Simulation summary

trigonal GaSrSiH (P3m1) was studied in GGA-PBE (remark: without LO-TO splitting), where its top zone-centre optical mode equals 1075 1/cm.